Computed values

SevenNet-0+D3(BJ) (machine-learned potential) gives HfSn₂SiO₈ (C2/m, no. 12) a heat of formation of -2.42 eV per atom.
r²SCAN gives Ni₃Sn₂In₂ (C2/m, no. 12) a heat of formation of -0.19 eV per atom.
SevenNet-0 (machine-learned potential) predicts that ordered Mg₀.₆₂₅Cd₀.₃₇₅S (P-4, no. 81) has a heat of formation of -1.12 eV per atom.
GGA-PBEsol gives Hg₂WO₄ (I4/mmm, no. 139) (remark: doubtful: it includes the strain energy of another functional's geometry) a heat of formation of -1.10 eV per atom. Measurements on Hg2WO4 (phase not stated) find a formation enthalpy of -958 kJ/mol, or -1.42 eV/atom (298 K).